Task: estimate the r²SCAN result for Ta4CoB (P4/mcc).
Answer: 5d orbital population per Ta atom (occupied states) 4.0, band center ε_5d − EF of occupied Ta states -2.37 eV, 3d orbital population per Co atom (occupied states) 7.8, band center ε_3d − EF of occupied Co states -2.09 eV, 2p orbital population per B atom (occupied states) 2.6 and band center ε_2p − EF of occupied B states -3.30 eV

Task: estimate the r2SCAN+rVV10 result for RbYZnCl6 (P-31c).
Answer: 4p orbital population per Rb atom (occupied states) 6.0, normalized first moment of the occupied Rb 4p projected density of states about the VBM -8.14 eV, 4d orbital population per Y atom (occupied states) 1.6, 3d orbital population per Zn atom (occupied states) 10, normalized first moment of the occupied Zn 3d projected density of states about the VBM -4.55 eV and 3p orbital population per Cl atom (occupied states) 5.6

Q: What does r²SCAN give for Zr5VSb2 (I4/mcm)?
A: The 5p orbital population per Sb atom (occupied states) is 3.7 and the band center ε_5p − EF of occupied Sb states is -3.57 eV.

Task: estimate the r²SCAN result for β-HgCrO4.
Answer: 5d orbital population per Hg atom (occupied states) 9.8, normalized first moment of the occupied Hg 5d projected density of states about the VBM -4.91 eV, 3d orbital population per Cr atom (occupied states) 3.9, normalized first moment of the occupied Cr 3d projected density of states about the VBM -4.06 eV, 2p orbital population per O atom (occupied states) 4.7 and normalized first moment of the occupied O 2p projected density of states about the VBM -2.77 eV

Q: What does r2SCAN+rVV10 give for TeSeO (P21/m)?
A: The 5s orbital population per Te atom (occupied states) is 1.7, the normalized first moment of the occupied Te 5s projected density of states about the VBM is -10.50 eV, the 5p orbital population per Te atom (occupied states) is 2.4, the normalized first moment of the occupied Te 5p projected density of states about the VBM is -4.51 eV, the 4p orbital population per Se atom (occupied states) is 4.4 and the normalized first moment of the occupied Se 4p projected density of states about the VBM is -2.02 eV.

Q: What does r2SCAN+rVV10 give for Bi2InSe4 (R-3m)?
A: The 4p orbital population per Se atom (occupied states) is 4.5 and the band center ε_4p − EF of occupied Se states is -3.43 eV.

Task: estimate the r2SCAN+U result for schafarzikite-type NiSb2O4.
Answer: 3d orbital population per Ni atom (occupied states) 8.2, normalized first moment of the occupied Ni 3d projected density of states about the VBM -2.56 eV, 5s orbital population per Sb atom (occupied states) 1.5, normalized first moment of the occupied Sb 5s projected density of states about the VBM -6.37 eV, 5p orbital population per Sb atom (occupied states) 1.6 and normalized first moment of the occupied Sb 5p projected density of states about the VBM -3.67 eV

Q: What does r²SCAN give for RuIr5Ga6 (Immm)?
A: The 4p orbital population per Ga atom (occupied states) is 2.1 and the band center ε_4p − EF of occupied Ga states is -5.37 eV.